Simulation summary

DFT-r2SCAN run on Ca2In2O5 [Pnma, no. 62] finished: separation between the STH level and the top of the valence band = 0.80 eV, stabilisation energy of the self-trapped hole relative to the delocalised hole = 0.11 eV
DFT-r2SCAN run on Ba2InTaO6 [Fm-3m, no. 225] finished: separation between the STH level and the top of the valence band = 1.43 eV, stabilisation energy of the self-trapped hole relative to the delocalised hole = 0.40 eV
DFT-r2SCAN run on SbB3O6 [C2, no. 5] finished: separation between the STH level and the top of the valence band = 1.49 eV, stabilisation energy of the self-trapped hole relative to the delocalised hole = 0.513 eV
DFT-r2SCAN run on RbZr2Sb3O12 [R-3c] finished: separation between the STH level and the top of the valence band = 2.65 eV, stabilisation energy of the self-trapped hole relative to the delocalised hole = 1.038 eV
DFT-r2SCAN run on BaW2O6 [C2/m, no. 12] finished: separation between the STH level and the top of the valence band = 1.51 eV, stabilisation energy of the self-trapped hole relative to the delocalised hole = 0.70 eV
DFT-r2SCAN run on Sc4In2O9 [P-3c1, no. 165] finished: separation between the STH level and the top of the valence band = 1.37 eV, stabilisation energy of the self-trapped hole relative to the delocalised hole = 0.406 eV
DFT-r2SCAN run on LiSb3O8 [P21/c] finished: separation between the STH level and the top of the valence band = 1.32 eV, stabilisation energy of the self-trapped hole relative to the delocalised hole = 0.30 eV, energy level above the VBM of a hole self-trapped on O = 1.32 eV
DFT-r2SCAN run on BaZn2O3 [Immm, no. 71] finished: separation between the STH level and the top of the valence band = 1.03 eV, stabilisation energy of the self-trapped hole relative to the delocalised hole = 0.097 eV
DFT-r2SCAN run on monoclinic ZrO2 finished: separation between the STH level and the top of the valence band = 1.17 eV, stabilisation energy of the self-trapped hole relative to the delocalised hole = 0.372 eV
DFT-r2SCAN run on Ti3SnO8 [P2, no. 3] finished: separation between the STH level and the top of the valence band = 1.72 eV, stabilisation energy of the self-trapped hole relative to the delocalised hole = 0.569 eV
DFT-r2SCAN run on alpha-B2O3 [P3121, no. 152] finished: separation between the STH level and the top of the valence band = 2.21 eV, stabilisation energy of the self-trapped hole relative to the delocalised hole = 0.829 eV
DFT-r2SCAN run on AgC3ON3 [Pbca, no. 61] finished: separation between the STH level and the top of the valence band = 0.42 eV, stabilisation energy of the self-trapped hole relative to the delocalised hole = 0.15 eV
r2SCAN+rVV10 run on hexagonal perovskite Ba5Ta4O15 finished: separation between the STH level and the top of the valence band = 1.96 eV, stabilisation energy of the self-trapped hole relative to the delocalised hole = 0.641 eV
r2SCAN+rVV10 run on Li3Zn2SbO6 [C2/m, no. 12] finished: separation between the STH level and the top of the valence band = 1.71 eV, stabilisation energy of the self-trapped hole relative to the delocalised hole = 0.63 eV
DFT-r2SCAN run on K3GeO3(NH2) [P-1] finished: separation between the STH level and the top of the valence band = 2.04 eV, stabilisation energy of the self-trapped hole relative to the delocalised hole = 0.824 eV
DFT-r2SCAN run on MgCd2O3 [Cmc21, no. 36] finished: separation between the STH level and the top of the valence band = 0.50 eV, stabilisation energy of the self-trapped hole relative to the delocalised hole = 0.098 eV
r2SCAN+rVV10 run on Mg3Si2O5(OH)4 [P31m, no. 157] finished: separation between the STH level and the top of the valence band = 2.33 eV, stabilisation energy of the self-trapped hole relative to the delocalised hole = 0.929 eV
r2SCAN+rVV10 run on LiLa(CO3)2 [C2/c, no. 15] finished: separation between the STH level and the top of the valence band = 2.25 eV, stabilisation energy of the self-trapped hole relative to the delocalised hole = 0.91 eV
DFT-r2SCAN run on Tl2GeF6 [Fm-3m, no. 225] finished: separation between the STH level and the top of the valence band = 3.57 eV, stabilisation energy of the self-trapped hole relative to the delocalised hole = 1.497 eV
r2SCAN+rVV10 run on ordered Mg0.25Cd0.75CO3 [R-3, no. 148] finished: separation between the STH level and the top of the valence band = 1.37 eV, stabilisation energy of the self-trapped hole relative to the delocalised hole = 0.57 eV
DFT-r2SCAN run on ordered Mg0.8Zn0.2O [C2/m, no. 12] finished: separation between the STH level and the top of the valence band = 1.63 eV, stabilisation energy of the self-trapped hole relative to the delocalised hole = 0.56 eV
DFT-r2SCAN run on Rb2SrNb2O7 [I4/mmm] finished: separation between the STH level and the top of the valence band = 1.96 eV, stabilisation energy of the self-trapped hole relative to the delocalised hole = 0.74 eV, energy level above the VBM of a hole self-trapped on O = 1.96 eV
DFT-r2SCAN run on Al4CO4 [Cmc21, no. 36] finished: separation between the STH level and the top of the valence band = 1.87 eV, stabilisation energy of the self-trapped hole relative to the delocalised hole = 0.845 eV
DFT-r2SCAN run on Bi7Ta3O18 [P1, no. 1] finished: separation between the STH level and the top of the valence band = 1.33 eV, stabilisation energy of the self-trapped hole relative to the delocalised hole = 0.54 eV